Compound & Space group & Case & Functional & Result \\
\hline
NbMoO4 & C2/m & -2.4% biaxial strain in the (010) plane & DFT-r2SCAN & cell volume per atom 10.9 Å3/atom \\
trigonal Al₄Te₂SeS & P3m1, no. 156 & - & PET-MAD-S 1.6+D3(BJ) (machine-learned potential) & G_VRH 18.04 GPa; aggregate Young's modulus Y (VRH) 44.60 GPa; elastic stiffness c11 85.51 GPa; elastic stiffness c12 22.05 GPa; elastic stiffness c13 9.78 GPa; elastic stiffness c33 31.94 GPa \\